First-principles data

Ce3PaSc2 (I41/amd, tetragonal), NM calculation by r2SCAN → formation energy 0.13 eV per atom
ReRuP (Pnma) by r2SCAN → formation energy -0.34 eV per atom
AuGaCl4 (C2/m, monoclinic) by rev-vdW-DF2 → formation energy -0.88 eV per atom
Rb3CuF5 (I4/mcm, tetragonal) by r2SCAN → formation energy -2.50 eV per atom